We ran PBEsol ΔSCF on r2SCAN geometries on an added O atom (bonded to 1 Hf at 2.07 Å and 4 Ta at 2.16 to 2.64 Å; 0.9 Å outside the electrode's outer plane) at O on N's site (0.9 Å outside the electrode's outer plane) in a stack of amorphous HfO2 between TaN(001) electrodes with 4.8 more O per nm² (remark: atoms' shifts narrowly missed their lab check; one small model of the interface; the stack has a lower, rebuilt form; the shift's zero is unsure by a few tenths of an eV) and found that its O 1s BE shift (reference: mean peak position in defect-free amorphous HfO2, 3–5.5 Å from the metal) is 0.20 eV, its O 1s core-level shift in the initial-state approximation, referenced to the average over sites 3–5.5 Å from the metal in defect-free a-HfO2 is 0.93 eV and its core-hole screening contribution to the O 1s binding energy shift, referenced to the average over sites 3–5.5 Å from the metal in defect-free a-HfO2 is -0.73 eV. When an O atom (neighbours Zn at 2.09 Å (which has 4 O), In at 2.11 Å (5 O), Zn at 2.15 Å (5 O), In at 2.17 Å (6 O)) in indium zinc oxide (amorphous, 5 In per 1 Zn) (defect-free, quenched sample 3) is calculated with HSE06 ΔSCF on r2SCAN geometries (remark: not checked against measurements; a learned potential made the glass), the XPS chemical shift ΔEb of the O 1s level relative to its mean in the defect-free film is -0.22 eV. When an O atom (bonded to 1 Si at 1.58 Å and 1 Hf at 2.07 Å with an angle of 97°; 4.7 Å from the defect's centre; 0.5 Å into the amorphous SiO2 from the interface) at an O vacancy (charge -2; 3.0 Å into the orthorhombic Hf0.5Zr0.5O2 from the interface) in a stack of orthorhombic Hf0.5Zr0.5O2(100) on amorphous SiO2 is calculated with r2SCAN ΔSCF on HSE06 geometries (remark: atoms' shifts narrowly missed their lab check; one small model of the interface; the alloy is an ordered stand-in), the O 1s BE shift vs. the same atom without the defect is -0.32 eV. We ran LAK ΔSCF on r2SCAN geometries on an O atom (of a hydroxyl; neighbours Ga at 2.06 Å (which has 5 O), In at 2.24 Å (4 O), In at 2.30 Å (5 O); H at 0.977 Å; 0.98 Å from the defect) at interstitial H (charge -1; as a hydroxyl; nearest metals Ga at 2.6 Å, In at 2.7 Å, In at 2.9 Å, In at 2.9 Å and Ga at 2.9 Å) in indium gallium oxide (amorphous, 1 In per 1 Ga) (remark: a learned potential made the glass; metals trap two of the electrons, and in HSE06 such forms are almost never as stable as charge +1; without the cell's charged background, about 0.2 eV higher per unit of positive charge) and found that its XPS chemical shift ΔEb of the O 1s level relative to its mean in the defect-free film is 1.32 eV.